Simulation summary

MgHg3STe3 [Amm2] was studied in SCAN, where its enthalpy of formation equals -0.34 eV per atom. Within AM05, Ag$_{4}$Al [No. 166] (remark: doubtful: it includes the strain energy of another functional's geometry) is found to have an enthalpy of formation of -0.04 eV per atom. Within PBEsol, Pb$_{7}$SSe$_{5}$Te [No. 160] is found to have a V/N of 28.7 Å³/atom. Cs2RhCl5 [P4/mmm] was studied in SevenNet-0 (machine-learned potential), where its V/N equals 34.6 Å³/atom. Within LDA, Ir$_{4}$MgZnAl$_{2}$ [No. 139] (remark: doubtful: it includes the strain energy of another functional's geometry) is found to have an enthalpy of formation of -0.60 eV per atom. Within r2SCAN, TaV2MoO6 [R3] (+0.8% biaxial strain in the (0001) plane) is found to have an a of 5.021 Å, a cell length c of 14.81 Å, a density of 7.315 g/cm3, an average distance from each atom to its closest neighbor of 2.020 Å, a smallest first-neighbour distance of tantalum of 2.031 Å and a largest Ta–ligand distance in the first coordination shell of 2.106 Å. Cs2LiLuI6 [P4/mmm] (P4/mmm order with 67% unlike pairs) was studied in HSE06, where its V/N equals 43.5 Å³/atom. Within PBEsol, spinel ZnGa$_{2}$O$_{4}$ (+1% biaxial strain in the (001) plane) is found to have an elastic strain energy of 1.325 meV atom⁻¹ and an average in-plane stress (tensile positive) of 2.206 GPa. Ru$_{2}$CuAl$_{6}$ [No. 15] was studied in PBEsol, where its longitudinal wave velocity of the polycrystalline aggregate equals 5.731 km/s, its shear sound speed (polycrystalline) equals 2.583 km/s and its Θ$_{D}$ (elastic) equals 341.8 K. Within mBEEF, C$_{6}$H$_{7}$FO$_{3}$ [No. 1] (at 2 GPa) is found to have an effective mass of electrons of 2.04 m_0. Ag$_{4}$InGa [No. 63] was studied in r2SCAN, where its a equals 8.641 Å, its b equals 10.99 Å, its cell length c equals 4.570 Å, its density equals 9.428 g/cm3, its average distance from each atom to its closest neighbor equals 2.798 Å and its smallest first-neighbour distance of gallium equals 2.661 Å. Measurements on unstrained AgAlO2 (β, cristobalite type) find a band gap of 2.83 eV. 2H-AgAlO$_{2}$ (+2.4% shear strain between [11-20] and [1-100]) was studied in rMGGAC, where its calculated band gap equals 1.99 eV.